DFT results

RbThSe2Cl [P21/m] by r2SCAN+SOC -> hole-band spin splitting 0.00 meV, valence-band linear Rashba/Dresselhaus spin-splitting coefficient 0.00 eV Å, spin-orbit-induced spin splitting in the conduction band 0.00 meV, linear spin-splitting coefficient of the conduction band 0.00 eV Å
hexagonal AlTi5 [P-62m, hexagonal] by DFT-r2SCAN -> volume per atom 16.9 Å^3/atom